First-principles data

When the polar Pca2₁ phase of Hf₀.₅Zr₀.₅O₂ with 3.12 cat.% Ca and compensating vacancies on 1.56% of O sites ((111) film at -1% biaxial strain, one quasi-random Zr16Hf15CaO63 cell) is calculated with r2SCAN+rVV10, the effective number of nearest neighbors of O is 3.4 and the average bond distance of O to its bonded neighbors is 2.131 Å.
We ran r2SCAN+rVV10 on polar orthorhombic (Pca21) Hf0.5Zr0.5O2 with Lu on 6.25% of the cation sites and compensating vacancies on 1.56% of the O sites ((001) film at 0% biaxial strain, one quasi-random Hf15Zr15Lu2O63 cell) and found that its effective number of nearest neighbors of O is 3.4 and its average bond distance of O to its bonded neighbors is 2.139 Å.
We ran r2SCAN+rVV10 on monoclinic (P21/c) Hf0.5Zr0.5O2 with Sr on 6.25% of the cation sites and compensating vacancies on 3.12% of the O sites (clamped to the polar phase's (001) plane at -2% biaxial strain, in its own lowest orientation, one quasi-random Hf15Zr15Sr2O62 cell) and found that its effective number of nearest neighbors of O is 3.3 and its average bond distance of O to its bonded neighbors is 2.114 Å.
When orthorhombic antipolar ZrO₂ (space group No. 61, Pbca) containing lutetium on 12.5% and tantalum on 12.5% of its cation sites (stress-free, one quasi-random Zr24Lu4Ta4O64 cell) is calculated with r2SCAN+rVV10, the effective number of nearest neighbors of O is 3.4 and the average bond distance of O to its bonded neighbors is 2.137 Å.
When centrosymmetric orthorhombic (Pbcn) HfO₂ with La dopants on 6.25% and Mo dopants on 3.12% of the metal sites (stress-free, one quasi-random Hf29La2MoO64 cell) is calculated with r2SCAN+rVV10, the effective number of nearest neighbors of O is 2.8 and the average bond distance of O to its bonded neighbors is 2.078 Å.
We ran r2SCAN+rVV10 on t-phase Hf₀.₅Zr₀.₅O₂ (P42/nmc) with 3.12% Sr (cation-site basis) and 1.56% compensating O vacancies (O-site basis) (stress-free, one quasi-random Zr16Hf15SrO63 cell) (remark: the tetragonal cell is distorted, and is tetragonal only on average) and found that its effective number of nearest neighbors of O is 3.3 and its average bond distance of O to its bonded neighbors is 2.141 Å.
We ran r2SCAN+rVV10 on t-phase Hf₀.₅Zr₀.₅O₂ (P42/nmc) with 6.25% Al (cation-site basis) and 1.56% compensating O vacancies (O-site basis) (clamped to the polar phase's (111) plane at +2% biaxial strain, in its own lowest orientation, one quasi-random Hf15Zr15Al2O63 cell) (remark: the tetragonal cell is distorted, and is tetragonal only on average) and found that its effective number of nearest neighbors of O is 3.1 and its average bond distance of O to its bonded neighbors is 2.104 Å.
We ran r2SCAN+rVV10 on Hf₀.₅Zr₀.₅O₂:Ge (6.25 cat%) in the monoclinic P21/c phase (clamped to the polar phase's (111) plane at +2% biaxial strain, in its own lowest orientation, one quasi-random Hf15Zr15Ge2O64 cell) and found that its effective number of nearest neighbors of O is 3.3 and its average bond distance of O to its bonded neighbors is 2.111 Å.
We ran r2SCAN+rVV10 on monoclinic ZrO₂ (P21/c) alloyed with Sc and Nb at 6.25% and 6.25% of the metal sites, respectively (stress-free, one quasi-random Zr28Sc2Nb2O64 cell) and found that its effective number of nearest neighbors of O is 3.4 and its average bond distance of O to its bonded neighbors is 2.134 Å.
We ran r2SCAN+rVV10 on Pca2_1 Hf₀.₅Zr₀.₅O₂:La with 6.25% La on the cation sublattice and 1.56% compensating plus 1.56% uncompensated V_O on the O sublattice (stress-free, one quasi-random Hf15Zr15La2O62 cell) and found that its effective number of nearest neighbors of O is 3.3 and its average bond distance of O to its bonded neighbors is 2.141 Å.
We ran r2SCAN+rVV10 on the polar Pca2₁ phase of Hf₀.₅Zr₀.₅O₂ with 3.12 cat.% Mg and compensating vacancies on 1.56% of O sites ((001) film at -3% biaxial strain, one quasi-random Zr16Hf15MgO63 cell) and found that its effective number of nearest neighbors of O is 3.4 and its average bond distance of O to its bonded neighbors is 2.109 Å.
When tetragonal (P42/nmc) Hf0.5Zr0.5O2 with Er on 6.25% of the cation sites and compensating vacancies on 1.56% of the O sites (clamped to the polar phase's (001) plane at +2% biaxial strain, in its own lowest orientation, one quasi-random Hf15Zr15Er2O63 cell) is calculated with r2SCAN+rVV10 (remark: the tetragonal cell is distorted, and is tetragonal only on average), the effective number of nearest neighbors of O is 3.3 and the average bond distance of O to its bonded neighbors is 2.130 Å.